Formula, Case, Theory, Remark, "O 1s BE (vs. E_vac of the adsorbate-free surface, one-point calibration to experiment) [eV]", XPS chemical shift of O 1s from the substrate component [eV]
low-cristobalite SiO2 (101) facet terminated by single silanols at 4.9/nm², "surface O atom (bonded to H and Si, and to Al of the adsorbate; 0.1 Å below the adsorbate-free surface's top heavy atom) beside the adsorbed product of the step O-H* + AlMe2(OiPr) → O-AlMe(OiPr)* + CH4, coverage 0.61 per nm²", HSE06 ΔSCF on r2SCAN+rVV10 geometries, "its lab check passed, but had no case like this; the product may have lower forms", 539.98, 2.03